Computed values

W<sub>2</sub>NiCuAl<sub>4</sub> (P4/mmm), +0.8% biaxial strain in the (001) plane by WC → density of electronic states g(E) within roughly 0.2 eV on either side of the Fermi level 0.732 states/eV per atom
Co<sub>5</sub>PtNi<sub>4</sub> (P3m1) by r2SCAN+rVV10 → density of electronic states g(E) within roughly 0.2 eV on either side of the Fermi level 0.894 states/eV per atom, spin polarization near E<sub>F</sub> -69.22 %, largest on-site spin moment 1.987 μ_B
FePdCo<sub>2</sub> (P4/mmm) by LDA (VWN) → density of electronic states g(E) within roughly 0.2 eV on either side of the Fermi level 0.933 states/eV per atom, spin polarization near E<sub>F</sub> -65.13 %, largest on-site spin moment 2.724 μ_B
Ag<sub>2</sub>I<sub>3</sub> (R-3c), at 4.5 GPa by LDA (remark: doubtful: it relaxed to a cell whose proportions differ from the given one's by over 8%) → density of electronic states g(E) within roughly 0.2 eV on either side of the Fermi level 0.877 states/eV per atom
TiTaNbN<sub>3</sub> (P3m1), at 20 GPa by GGA-PBE → density of electronic states g(E) within roughly 0.2 eV on either side of the Fermi level 0.386 states/eV per atom
TaTiSi<sub>2</sub> (Cmmm), +1.6% biaxial strain in the (010) plane by r²SCAN → density of electronic states g(E) within roughly 0.2 eV on either side of the Fermi level 0.505 states/eV per atom, total energy per atom referenced to zero strain 8.581 meV/atom, mean in-plane stress σ<sub>∥</sub> (positive = tensile) 5.640 GPa
TaO<sub>2</sub> (I4<sub>1</sub>/amd) by SCAN → density of electronic states g(E) within roughly 0.2 eV on either side of the Fermi level 0.211 states/eV per atom
SnP<sub>3</sub> (R-3m) by GGA-PBEsol → density of electronic states g(E) within roughly 0.2 eV on either side of the Fermi level 0.232 states/eV per atom
Mn<sub>2</sub>IrCoGe<sub>2</sub> (P-6m2) by LDA → density of electronic states g(E) within roughly 0.2 eV on either side of the Fermi level 0.755 states/eV per atom, spin polarization near E<sub>F</sub> -4.60 %, largest on-site spin moment 2.449 μ_B
SrPd<sub>2</sub>BiP (I4mm) by LDA (VWN) → density of electronic states g(E) within roughly 0.2 eV on either side of the Fermi level 0.448 states/eV per atom
NaMoSO (R3m) by GGA-PBEsol → density of electronic states g(E) within roughly 0.2 eV on either side of the Fermi level 0.396 states/eV per atom, Fermi velocity averaged over the Fermi surface 4.579 10⁵ m/s
Ga2ScBN4 (P-6m2) by rev-vdW-DF2 → density of electronic states g(E) within roughly 0.2 eV on either side of the Fermi level 0.202 states/eV per atom
WNb<sub>2</sub>C<sub>3</sub> (P-3m1), at 7.5 GPa by LDA (VWN) → density of electronic states g(E) within roughly 0.2 eV on either side of the Fermi level 0.401 states/eV per atom
In<sub>2</sub>Fe<sub>2</sub>CSe (P4mm), +1.6% biaxial strain in the (001) plane, other dimensions held by GGA-PBEsol → density of electronic states g(E) within roughly 0.2 eV on either side of the Fermi level 0.526 states/eV per atom, total energy per atom referenced to zero strain 6.391 meV/atom, mean in-plane stress σ<sub>∥</sub> (positive = tensile) 3.696 GPa
NaTl-type NaIn by GGA-PBEsol → density of electronic states g(E) within roughly 0.2 eV on either side of the Fermi level 0.265 states/eV per atom, Fermi velocity averaged over the Fermi surface 7.347 10⁵ m/s
ZrVSi2 (Pmn21), +5.4% shear strain between [001] and [010] by r²SCAN → density of electronic states g(E) within roughly 0.2 eV on either side of the Fermi level 0.576 states/eV per atom
TiWAl<sub>6</sub> (C2/m) by GGA-PBEsol → density of electronic states g(E) within roughly 0.2 eV on either side of the Fermi level 0.238 states/eV per atom
Cs<sub>2</sub>InBiCl<sub>6</sub> (P4/mmm), on the lattice of Cs2AuBiCl6 by GGA-PBEsol (remark: doubtful) → density of electronic states g(E) within roughly 0.2 eV on either side of the Fermi level 0.157 states/eV per atom
ZrZn<sub>3</sub> (Pm-3m) by AM05 → density of electronic states g(E) within roughly 0.2 eV on either side of the Fermi level 0.627 states/eV per atom, Fermi velocity averaged over the Fermi surface 4.391 10⁵ m/s, Hill shear modulus 66.35 GPa, VRH Young's modulus 168.7 GPa, elastic stiffness coefficient c<sub>11</sub> 173.8 GPa, elastic stiffness coefficient c<sub>12</sub> 97.80 GPa
VPd<sub>3</sub>Ni<sub>2</sub>SiGe<sub>2</sub> (Pm), +2.4% biaxial strain in the (001) plane, other dimensions held by GGA-PBEsol → density of electronic states g(E) within roughly 0.2 eV on either side of the Fermi level 0.682 states/eV per atom, spin polarization near E<sub>F</sub> -13.32 %, largest on-site spin moment 1.180 μ_B, total energy per atom referenced to zero strain 16.55 meV/atom, mean in-plane stress σ<sub>∥</sub> (positive = tensile) 7.805 GPa
PtPdSi2 (Pmc21) by GGA-PBE → density of electronic states g(E) within roughly 0.2 eV on either side of the Fermi level 0.277 states/eV per atom
Ta<sub>4</sub>WC<sub>5</sub> (R-3m) by r²SCAN → density of electronic states g(E) within roughly 0.2 eV on either side of the Fermi level 0.331 states/eV per atom
Ti<sub>2</sub>AlC MAX phase (P6<sub>3</sub>/mmc) by LDA (VWN) → density of electronic states g(E) within roughly 0.2 eV on either side of the Fermi level 0.354 states/eV per atom
La<sub>2</sub>PtO<sub>4</sub> (I4/mmm) by GGA-PBE → density of electronic states g(E) within roughly 0.2 eV on either side of the Fermi level 0.324 states/eV per atom